Simulation summary

r2SCAN meta-GGA run on neodymium cobalt carbide (NdCoC2) in Cc finished: volume = 12.9 Å³/atom